DFT results

diffusion of the Co self-interstitial along the Σ11 (113)[1-10] symmetric tilt grain boundary in fluorite CoSi2 was studied in PBEsol (remark: not checked against measurements), where its energy of the defect at the boundary minus that of the same defect in bulk CoSi2 equals 0.13 eV.